* CsBaAs (P4/nmm): PBEsol (remark: doubtful) mean high-frequency relative permittivity 7.082, directionally averaged long-wavelength refractive index 2.661
* Ga6HfMg (P4/mmm): MACE-MPA-0 (machine-learned potential) lowest optical phonon frequency at Γ (imaginary shown as negative) 62.55 cm^-1
* WTa5 (P-3m1), under an applied pressure of 8 GPa: r²SCAN density of states within about 0.2 eV of the Fermi energy 1.055 states/eV per atom
* Mg6SeTe5 (R3), +2% isotropic strain within the (10-10) plane: HSE06 lattice parameter c 22.45 Å, mass density 3.607 g/cm³, average nearest-neighbor distance ⟨d_NN⟩ 2.727 Å, smallest first-neighbour distance of tellurium 2.785 Å, d_max from Te to its first coordination shell 2.842 Å, strain component in the direction normal to (10-10) -1.817 %